Computed values

Tl2ThSe3 (C2/m) by r2SCAN+rVV10 → Se 4p PDOS per atom integrated over occupied states 4.5, occupied Se 4p band centre relative to the VBM -1.96 eV